monoclinic K₂Li₂ThS₄ (potassium lithium thorium sulfide) in #12, (010) surface, 6.2 Å thin film by HISS (remark: doubtful: it includes the strain energy of another functional's geometry) -> surface energy 0.73 J/m2
hexagonal Sc₃Cu₄Si₂ (scandium copper silicide) in #189, (101̄0) surface, 21.9 Å thin film by GGA-PBEsol -> density of states within about 0.2 eV of the Fermi level 0.568 states/eV per atom